Simulation summary

a single Au adatom on bare InAs(110); r2SCAN+rVV10 (remark: the adatom is metastable, as it's lower once it enters or rearranges the surface; the program warned about an electronic state); minimum adatom–As distance in the ground-state adsorption geometry: 2.50 Å; had at the global-minimum site (zero at the clean surface's outermost atom): 0.43 Å; Bader charge at the most stable site: -0.35 e; adatom local spin magnetic moment, magnitude, by Hirshfeld analysis at the energetically most favourable site: 0.24 μB